r2SCAN predicts that aluminum on the indium site with added hydrogen near the interface of a-HfO<sub>2</sub> on a-In<sub>2</sub>O<sub>3</sub> (3.0 Å into the amorphous In2O3 from interface 1) (remark: one site in one model; not checked against measurements) has an E<sub>b</sub> (positive if bound) vs. interstitial H 4.9 Å into amorphous In<sub>2</sub>O<sub>3</sub>, E<sub>F</sub> at the valence band maximum of amorphous In<sub>2</sub>O<sub>3</sub> of -0.19 eV, a hydrogen binding energy with respect to interstitial H 4.9 Å into amorphous In<sub>2</sub>O<sub>3</sub> (positive = bound), Fermi level in the middle of the amorphous In<sub>2</sub>O<sub>3</sub> band gap of -0.19 eV and an E<sub>bind</sub> (> 0 if bound) relative to interstitial H 4.9 Å into amorphous In<sub>2</sub>O<sub>3</sub>, E<sub>F</sub> at CBM (a-In<sub>2</sub>O<sub>3</sub>) of 0.08 eV.